methylated silica glass (SiCOH) with equal numbers of methyl groups and Si atoms (simulation cell Si$_{22}$C$_{22}$O$_{33}$H$_{66}$), one Kr atom, at the migration bottleneck of one glass model, centred 1.68 Å from the nearest atom before gas insertion, tightest contact 2.71 Å from guest Kr to host H | r2SCAN on r2SCAN+rVV10 geometries (remark: not checked against measurements; the glass is a bond-switching model; the gas only turns or shifts at the saddle; the top is approximate, as no saddle converged) | barrier to permeation (highest point of the easiest path through the glass, relative to the free gas): 0.61 eV | barrier to diffusion (highest point of the easiest path through the glass, relative to the lowest site): 0.59 eV
reaction HBr* → Br* + H* on Sc/Si-terminated ScSi(010) (axes c < a < b) | rev-vdW-DF2 (remark: not checked against measurements) | reaction energy (each species adsorbed separately): -2.59 eV
amorphous In-Ga-Zn oxide (In:Ga:Zn = 4:2:3), O atom (bonded to 1 In and 3 Zn; 3.17 Å from the defect) at an O vacancy (charge 0; the missing O was bonded to 1 In, 1 Ga and 1 Zn; nearest metals Ga at 1.7 Å, Zn at 1.9 Å, In at 2.4 Å, Zn at 3.0 Å and Zn at 3.5 Å) | HSE06 on r2SCAN geometries (remark: such values missed their lab check; a learned potential made the glass) | quadrupole coupling C_Q of ¹⁷O: -1.61 MHz
As$_2$Se$_3$ in the amorphous state, one NO molecule, at the minimum-energy site of one simulation cell, centre 2.76 Å from the closest atom of the guest-free glass, closest contact N···Se = 2.90 Å | r2SCAN+rVV10 (remark: not checked against measurements; a learned potential made the glass; the search can miss sites where the gas takes an electron or reacts) | solution energy (from the free gas, negative if bound): -0.35 eV | zero-point correction to the solution energy: 0.03 eV
the reaction SiH4* → SiH3* + H* on Si-terminated NbSi2(10-12) precovered with 13.7 Si per nm², 1.53 nm² cell | rev-vdW-DF2 (remark: the layer has a lower arrangement that the search missed) | Si-H distance in the transition state (breaking bond): 1.68 Å | magnitude of the transition state's imaginary frequency (rigid slab): 284 cm-1 | net Bader charge on the adsorbate in the transition state: -0.27 e | zero-point correction to the forward barrier: -0.06 eV
OH-terminated α-cristobalite SiO$_2$(101) with 4.9 OH nm⁻² as single silanols, reaction O-Al(iBu)2* + H → O-Al(iBu)* + isobutane (ligand's removal by a hydrogen atom; following O-H* + Al(iBu)3 → O-Al(iBu)2* + isobutane; the grafted Al is bonded to one O and one OH of the surface), 1.63 nm² supercell | HSE06-D3(BJ)//r2SCAN+rVV10 (remark: not checked against measurements) | reaction energy (from the separated reactants to the separated products): -0.80 eV | reaction energy (from the separated reactants to the adsorbed products, before desorption): -1.12 eV | desorption energy of the gaseous product: 0.32 eV
the aqueous oxidation of the Si-Si bond of SiF-Si at a corner of a ten-atom cage cut from silicon and capped with H, as on a (111) face (a cluster model of silicon) by peracetic acid with HF, 3 further explicit waters, etchant at 1 mol/L, its parts already together, multistep oxidation | ωB97M-V/SMD//B3LYP-D4 (remark: this method missed its lab check) | gas-phase electronic part of the Gibbs energy barrier at 25 °C: 32.6 kJ/mol | continuum solvation part of the Gibbs energy barrier at 25 °C: -3.8 kJ/mol | zero-point part of the Gibbs energy barrier at 25 °C: -1.4 kJ/mol | thermal enthalpy part of the Gibbs energy barrier at 25 °C: -0.5 kJ/mol | entropic (-TΔS) part of the Gibbs energy barrier at 25 °C: 58.8 kJ/mol
wurtzite gallium nitride (P6$_3$mc), Hg-on-Ga substitution (Hg$_\text{Ga}$), charge +1, spin 1, about Cs symmetry, nucleus: Ga with 4 N at 1.93 to 1.97 Å, 1.97 Å from the atom with the most spin | r2SCAN on HSE06 geometries (remark: the isotropic part lacks core polarization; in a test radical the isotropic part was over 25% off the all-electron value) | isotropic ⁶⁹Ga hyperfine coupling a: -37.5 MHz | axial ⁶⁹Ga hyperfine coupling b (A∥ = a + 2b): 0.97 MHz
N vacancy with added 2 H near the interface of pseudomorphic Al0.25Ga0.75N on GaN(0001), distance from interface 1 1.6 Å, within GaN, (0001) Ga-face in contact with Al$_{0.25}$Ga$_{0.75}$N | HISS (remark: one site in one model; the passivant doesn't stay bonded at the defect; its depth differs with its charge; not checked against measurements) | binding energy (positive if bound) relative to 2 free H atoms (charge +3 before and after): 5.48 eV | binding energy (positive if bound) relative to 2 free H atoms (Fermi level at the VBM of GaN): 5.48 eV
the first transition state in the aqueous cleavage of the Si-O bond of Si(OH)2F-OH by acid hydrolysis with H3O⁺, 3 further explicit waters, etchant at 1 mol/L, associative path; at this point: Si-O forms | ωB97M-V/SMD//B3LYP-D4 | Si-O Wiberg bond order (bond to the leaving group): 0.72 | intrinsic atomic orbital charge on the central Si: 1.97 e | intrinsic atomic orbital charge on the leaving O: -0.88 e | Si-O Wiberg bond order (forming bond): 0.21
α-alumina (R$\bar{3}$c), Ga-N pair (Ga$_\text{Al}$–N$_\text{O}$), charge +3, atom: O with 1 N at 1.49 Å and 3 Al at 1.86 to 2.18 Å, 1.5 Å from the defect | r2SCAN ΔSCF (remark: such values missed their lab check) | core-level O 1s binding-energy shift (relative to the perfect crystal): 3.69 eV | initial-state part of the O 1s shift (relative to the perfect crystal): 4.16 eV | final-state (screening) part of the O 1s shift (relative to the perfect crystal): -0.47 eV
amorphous indium gallium zinc oxide with an atomic ratio of In:Ga:Zn = 10:1:1, In atom (neighbours O at 2.09, 2.09, 2.12, 2.18, 2.32 and 2.35 Å; nearest metal Ga at 3.03 Å; 2.92 Å from the defect) at interstitial H (charge +1; as a hydroxyl; nearest metals In at 2.8 Å, In at 2.9 Å, In at 2.9 Å, In at 3.0 Å and In at 3.0 Å) | r2SCAN (remark: such values missed their lab check, which had only other elements; a learned potential made the glass; includes a lasting rearrangement of the glass) | quadrupole coupling C_Q of ¹¹⁵In: -136 MHz | field-gradient asymmetry η: 0.77
amorphous indium gallium zinc oxide with an atomic ratio of In:Ga:Zn = 1:4:1, Ga atom (neighbours O at 1.83, 1.85 and 1.86 Å; H at 1.71 Å; nearest metal In at 3.04 Å; 1.71 Å from the defect) at an O vacancy holding one H (charge +1; as H on metal; the missing O was bonded to 2 Ga and 1 Zn; nearest metals Ga at 1.9 Å, Ga at 1.9 Å, Zn at 2.3 Å, Zn at 3.6 Å and Zn at 3.7 Å) | r2SCAN (remark: such values missed their lab check; a learned potential made the glass) | quadrupole coupling C_Q of ⁷¹Ga: 12.7 MHz | field-gradient asymmetry η: 0.72
(Pb, H) co-doped anatase TiO$_2$ (1 Pb_Ti + 2 H_i in 16 f.u.), lowest-energy config. found, stress σ = 0, s.g. C2, ideal anatase axes a ≤ b | r2SCAN+rVV10 (remark: not checked against measurements) | lattice constant a: 3.765 Å | lattice constant b: 3.765 Å | lattice constant c: 10.102 Å | volume per formula unit: 35.80 Å³ | largest deviation of a cell angle from 90°: 0.1 degrees
Ga-Zn-O in the amorphous phase (Ga:Zn at. ratio 2:1), Zn atom (bonded to 4 O; 3.74 Å from the defect) at interstitial H (charge -1; as a hydroxyl; nearest metals Zn at 2.3 Å, Ga at 2.4 Å, Ga at 2.5 Å, Ga at 2.7 Å and Ga at 2.8 Å) | LAK on r2SCAN geometries (remark: such values missed their lab check; a learned potential made the glass; metals trap two of the electrons; includes a lasting rearrangement of the glass) | quadrupole coupling C_Q of ⁶⁷Zn: 21.5 MHz
4H-silicon carbide, C-F pair (C$_\text{Si}$–F$_\text{C}$), on a hexagonal Si lattice site and a quasi-cubic C lattice site, total spin moment 1 μB in the 0 charge state and 0 μB in the -1 charge state | HISS (remark: such values missed their lab check) | emission width at 0 K (hole capture at charge -1): 0.62 eV
pristine copper (110) substrate, C atom (in C2H5; bonded to 2 H and C, and to 2 Cu of the surface) of the adsorbed product of the step ZnEt2 → ZnEt* + Et*, surface coverage 0.93 nm⁻² | RPBE ΔSCF on r2SCAN+rVV10 geometries (remark: not checked against measurements; the product may have lower forms) | core-level C 1s binding-energy shift (relative to C bonded to 3 H and C in gaseous ZnEt2, after adding the adsorbate-free surface's work function): -2.54 eV
single F atom inserted into amorphous Ti$_{42}$C$_{17}$N$_{41}$, in equilibrium with ideal F$_2$(g), most favorable site 50% filled, mean across cells | RPBE on rescaled r2SCAN geometries (remark: not checked against measurements; a site's energy may be too low, if the glass itself settled; a cell of the glass isn't fully settled; a most stable site has a host atom moved to another place, and a lower one may have been missed; the glass itself settled at a site, which makes this unsure; a learned potential made the glass) | log10 of the gas pressure in bar (25 °C): -120.4 | log10 of the gas pressure in bar (100 °C): -94.5 | log10 of the gas pressure in bar (400 °C): -48.7
decomposition of AlH(CH$_3$)$_2$* to AlH(CH$_3$)* + CH$_3$* on the (110) face of IrAl terminated by both aluminum and iridium and carrying 3.9 Al adatoms per square nanometer, surface cell area 1.02 nm² | harmonic transition-state theory on optB88-vdW//rev-vdW-DF2 (remark: the same calculation in rev-vdW-DF2 missed its lab check on clean surfaces' barriers; the saddle is mainly another motion than the bond's breaking) | log10 of the reaction probability per collision from the gas (300 °C): 0.0
Rh(acac)(CO)$_2$(ads) → Rh(acac)(CO)(ads) + CO(ads) on Rh(111) at a precoverage of 11.4 Al nm⁻², 1.57 nm² cell, acac: acetylacetonate | rev-vdW-DF2 (remark: the layer has a lower arrangement that the search missed; the surface itself rearranges; the search may have missed a lower arrangement of the layer) | Rh-C distance in the transition state (breaking bond): 2.60 Å | magnitude of the transition state's imaginary frequency (rigid slab): 106 cm-1 | net Bader charge on the adsorbate in the transition state: -4.12 e | zero-point correction to the forward barrier: -0.03 eV
pristine Mo(110) slab, band of the C-O stretch of O bonded to C and two Mo (the 2nd highest in wavenumber of 3 such; one mode per cell) at the reacting site after the step Ru(dmbd)(CO)3 → Ru(dmbd)(CO)2* + CO* (dmbd = 2,3-dimethylbutadiene), cell area 1.1 nm² | rev-vdW-DF2 (remark: not checked against measurements; the product may have lower forms) | infrared intensity (per cell, field normal to the surface): 3.9 km/mol
the sublimation 1/2 V2(OiPr)8(s) → VC12H28O4(g), molecular crystal, space group P-1, 1 formula unit per primitive cell | r2SCAN+rVV10//rev-vdW-DF2 (remark: the same calculation in rev-vdW-DF2 missed its lab check on differences between like compounds) | static sublimation energy (no vibrations): 133.6 kJ/mol | sublimation enthalpy at 298 K: 129.2 kJ/mol
H-terminated Ge(001)-(2×1) with one monolayer of Si on top, bare only at the reaction site, reaction Cl* + H* → HCl(g) (recombinative desorption) at the two atoms of one dimer (Si-Cl and Si-H), 2.56 nm² surface cell | r2SCAN+rVV10 | zero-point correction to the reaction energy (to the separated products): -0.07 eV
gaseous Fe(acac)3⁺, triplet, cation of: tris(acetylacetonato)iron | r2SCAN-D4//ωB97X-D3(BJ) (remark: a ground state's spin is unsure) | electronic energy of the septet relative to the triplet: 1.05 eV
F + SiH$_2$Cl$_2$ → HF + SiHCl$_2$ (abstraction, gas phase) | PW6B95-D3(BJ)//ωB97X-D3(BJ) | reaction enthalpy at 298 K: -183.1 kJ/mol
the gas-phase reaction Ru(C2H5)Cp(CO)2 + Si(O)(OSiH3)2 → Ru(OSi(OSiH3)2(CH2CH3))Cp(CO)2, second reactant: a molecular model of a silanone, which is an Si=O; surface modeled: silica | PBE0-D3(BJ)//ωB97X-D3(BJ) (remark: not checked against measurements) | transition-state enthalpy at 298 K (relative to the separated reactants, singlet path, step 1 of 2): -4.7 kJ/mol
wurtzite zinc oxide, S-vacancy pair (S$_\text{O}$–Vac$_\text{O}$), charge +1, spin 1/2, about Cs symmetry, nucleus: S with 4 Zn at 2.24 to 2.30 Å, part of the defect, 2.24 Å from the atom with the most spin | HSE06 (remark: this charge is never the stable one) | quadrupole coupling eQVzz/h of ³³S: -5.85 MHz | field-gradient asymmetry η: 0.10 | net spin on the atom (in its Voronoi cell): 0.047 electrons | net s spin on the atom (in its PAW sphere): 0.004 electrons | net p spin on the atom (in its PAW sphere): 0.030 electrons | net d spin on the atom (in its PAW sphere): 0.001 electrons
CCHCHC adsorbed on Ir(100) | RPBE//rev-vdW-DF2 (remark: the same calculation in rev-vdW-DF2 missed its lab check) | formation energy (against CH4(g) and H2(g)): 4.96 eV
SiHCl(CH$_3$)$_2$ + H$_2$ → SiH$_2$ClCH$_3$ + CH$_4$ (gas-phase protonolysis) | PBE0-D3(BJ)//ωB97X-D3(BJ) (remark: the same calculation in ωB97M-V missed its lab check on activation energies) | activation enthalpy at 298 K (from separated reactants, singlet path): 260.5 kJ/mol
O atom in an interstitial position near the boundary between monoclinic HfO$_2$(001) and amorphous SiO$_2$, 2.2 Å into the monoclinic HfO2 from interface 1, bonded to 2 Hf + 1 O at charge +2, bonded to 2 Hf + 1 Si at charge -2 | HSE06 (remark: one site in one model; not converged with the cell's size; its depth differs with its charge; this method missed its lab check; includes rebonding) | vertical level above valence band of monoclinic HfO2 (charge +2 to +1): 3.29 eV | relaxation energy after the vertical transition (charge +2 to +1): 2.14 eV | mass-weighted displacement ΔQ between the charge states (+2/+1): 5.0 amu^½ Å
third transition state in the aqueous cleavage of the Ti-N bond of Ti(OH)3-NHTi(OH)3 (a cluster model of the oxidised surface of a nitride of Ti) by oxalic acid, 3 further explicit waters, etchant at 1 mol/L, a path on which the metal first binds the new group; at this point: Ti-N breaks | ωB97M-V/SMD//B3LYP-D4 | Ti-N Wiberg bond order (bond to the leaving group): 0.06 | intrinsic atomic orbital charge on the central Ti: 1.50 e | intrinsic atomic orbital charge on the leaving N: -0.85 e
beta-gallium oxide (C2/m), Sb-on-Ga substitution (Sb$_\text{Ga}$), Ga site with 6 O ligands, mean bond length 2.00 Å, net spin moment 0 μB when the charge is +2 and 1 μB when it is +1 | DD-r2SCAN (remark: one charge is never the lowest (negative U)) | mass-weighted displacement ΔQ between the charge states (+2/+1): 2.10 amu^½ Å | largest displacement of an atom between the charge states (+2/+1): 0.20 Å